Computed values

Within HSE06-D3(BJ)//r²SCAN+rVV10, the reaction B2H6(g) → BH3* + BH3* (dissociative adsorption; the two halves go to neighbouring atoms of two dimers in one row) at whichever two nearby dimer atoms give the lowest path (bare Ge and bare Ge) on 2×1 reconstruction of the clean Ge(001) surface (A = 2.56 nm² per surface cell) (remark: r2SCAN+rVV10 missed its lab check on barriers) is found to have an activation barrier from an intermediate of 1.15 eV, an energy of the transition state above the separated reactants of 0.49 eV, a barrier for the reverse reaction of 0.58 eV and an overall energy barrier (largest rise from any state to a later one) of 1.15 eV.
Within r²SCAN+rVV10//rev-vdW-DF2, CH₃OH* dissociation to CH₃O* and H* on the PhEt-covered Ru(10-15) surface (1.8 PhEt/nm²) (1.69 nm² cell, PhEt: ethylbenzene) (remark: not checked against measurements) is found to have a reaction energy relative to isolated adsorbed species, without coadsorbate interactions of -1.18 eV.